DFT results

GGA-PBE gives TeMoO6 (P4/mmm, #123) (at 2.5 GPa) a density of states N(E) averaged over approximately EF ± 0.2 eV of 0.124 states/eV per atom.
LAK predicts that ZrHfCN (R3m) (on the lattice of ZrTaCN) has a density of states N(E) averaged over approximately EF ± 0.2 eV of 0.219 states/eV per atom and a mean Fermi speed of 9.063 10⁵ m/s.
GGA-PBEsol gives InAlO3 (Pm-3m, #221) a density of states N(E) averaged over approximately EF ± 0.2 eV of 0.249 states/eV per atom, a Voigt–Reuss–Hill shear modulus of 89.59 GPa, a Hill Young's modulus EH of 233.3 GPa, a C11 of 300.1 GPa, a C12 of 144.5 GPa and a C44 of 98.42 GPa.
r²SCAN predicts that V2Se5 (I4/mmm, #139) (at 4 GPa) (remark: doubtful: the k-mesh, or the interpolation on it, may be too coarse) has a density of states N(E) averaged over approximately EF ± 0.2 eV of 0.648 states/eV per atom.
GGA-PBE gives Re3B (Cmcm) (+1% uniaxial strain along [010]) a density of states N(E) averaged over approximately EF ± 0.2 eV of 0.562 states/eV per atom, an energy difference ΔE with respect to the unstrained lattice of 1.516 meV atom⁻¹ and a σ (uniaxial, tension positive) of 3.817 GPa.
GGA-PBE predicts that LaAgCu (P-6m2) has a density of states N(E) averaged over approximately EF ± 0.2 eV of 0.717 states/eV per atom and a mean Fermi speed of 4.788 10⁵ m/s.
PBE+D3(BJ) gives ZrWSe4 (P2/m, #10) a density of states N(E) averaged over approximately EF ± 0.2 eV of 0.517 states/eV per atom.
optB88-vdW predicts that Nb4P2O (P-6m2, #187) (at 4 GPa) has a density of states N(E) averaged over approximately EF ± 0.2 eV of 0.481 states/eV per atom.
GGA-PBE gives GaSn (P63/mmc, #194) a density of states N(E) averaged over approximately EF ± 0.2 eV of 0.479 states/eV per atom, a mean Fermi speed of 10.95 10⁵ m/s and a total energy with respect to the Imm2 structure of -0.11 meV atom⁻¹.
GGA-PBE gives Fe7Pd (Im-3m, #229) a density of states N(E) averaged over approximately EF ± 0.2 eV of 1.021 states/eV per atom, a spin polarization near the Fermi level of 0.71 % and a largest local magnetic moment (spin contribution) of 2.489 Bohr magnetons.
GGA-PBEsol gives MgAg5Cd4 (P4/mmm) (-2% biaxial strain in the (110) plane) a density of states N(E) averaged over approximately EF ± 0.2 eV of 0.243 states/eV per atom, an energy difference ΔE with respect to the unstrained lattice of 8.895 meV atom⁻¹ and an average in-plane normal stress (+ tensile, − compressive) of -4.060 GPa.
LAK gives LuScPCl (R3m, #160) a density of states N(E) averaged over approximately EF ± 0.2 eV of 0.354 states/eV per atom and a mean Fermi speed of 4.643 10⁵ m/s.
WC predicts that Au3Ag2In2Sn3 (Pm, #6) (at 6 GPa) has a density of states N(E) averaged over approximately EF ± 0.2 eV of 0.355 states/eV per atom.
rev-vdW-DF2 predicts that PbSi3C2Ge2 (R3m, #160) has a density of states N(E) averaged over approximately EF ± 0.2 eV of 0.194 states/eV per atom.
GGA-PBEsol gives Sn2PbSi (P-4m2, #115) (remark: doubtful) a density of states N(E) averaged over approximately EF ± 0.2 eV of 0.119 states/eV per atom.
GGA-PBE predicts that TiMoCoNi (F-43m, #216) (on the lattice of TiMoCoAl) has a density of states N(E) averaged over approximately EF ± 0.2 eV of 1.292 states/eV per atom, a mean Fermi speed of 1.748 10⁵ m/s, a spin polarization near the Fermi level of 38.57 %, a largest local magnetic moment (spin contribution) of 0.439 Bohr magnetons, an orientationally averaged unscreened plasma frequency of 3.496 eV and a ⟨ρλ⟩ (orientational average) of 9.370 10⁻¹⁶ Ω m².
GGA-PBE predicts that Li3Mg5 (P3m1, #156) (on the lattice of Li3Ag5) has a density of states N(E) averaged over approximately EF ± 0.2 eV of 0.370 states/eV per atom.
LDA predicts that Ti4Si3Ge (P2/m, #10) (+1.5% uniaxial strain along [100], other dimensions held) has a density of states N(E) averaged over approximately EF ± 0.2 eV of 0.564 states/eV per atom.
r²SCAN predicts that CaF2-type nickel disilicide (+1.5% biaxial strain in the (001) plane, other dimensions held) has a density of states N(E) averaged over approximately EF ± 0.2 eV of 0.276 states/eV per atom, a mean Fermi speed of 6.897 10⁵ m/s, an energy difference ΔE with respect to the unstrained lattice of 5.913 meV atom⁻¹ and an average in-plane normal stress (+ tensile, − compressive) of 4.645 GPa.
GGA-PBE predicts that B1 neodymium monosulfide has a density of states N(E) averaged over approximately EF ± 0.2 eV of 1.850 states/eV per atom, a mean Fermi speed of 1.268 10⁵ m/s, a spin polarization near the Fermi level of 84.89 % and a largest local magnetic moment (spin contribution) of 3.199 Bohr magnetons.
GGA-PBE predicts that Ag4Bi (Ccce, #68) (at 1 GPa) has a density of states N(E) averaged over approximately EF ± 0.2 eV of 0.322 states/eV per atom.
GGA-PBE gives cubic SrMoO3 (Pm-3m) a density of states N(E) averaged over approximately EF ± 0.2 eV of 0.380 states/eV per atom, a Voigt–Reuss–Hill shear modulus of 82.58 GPa, a Hill Young's modulus EH of 215.2 GPa, a C11 of 338.7 GPa, a C12 of 103.5 GPa and a C44 of 64.96 GPa. In experiments on it, the shear modulus is 70 GPa (cubic perovskite).
WC predicts that Hf2Nb2Si3Ge (Pm, #6) has a density of states N(E) averaged over approximately EF ± 0.2 eV of 0.502 states/eV per atom.
GGA-PBE predicts that Cd2OTe (P3m1, #156) (at 2 GPa) has a density of states N(E) averaged over approximately EF ± 0.2 eV of 0.252 states/eV per atom.